β-Si₃N₄(0001) with surface densities of 6.0 nm⁻² for NH₂ and 6.0 nm⁻² for NH, band of the C-C stretch of CH bonded to two C and Hf (mixed with the bend of CH bonded to two C and Hf; C-C stretch of CH3 bonded to C; the 3rd highest in wavenumber of 3 such; one mode per cell) at the reacting site after the step N-H* + Hf(MeCp)2Me(OMe) → N-Hf(MeCp)2(OMe)* + CH4, 1.5 nm² surface cell by r2SCAN+rVV10 (remark: such values missed their lab check in r2SCAN+rVV10; the product may have lower forms) => harmonic frequency ω 1267 1/cm, harmonic vibrational frequency upon H-to-D isotopic substitution 1220 1/cm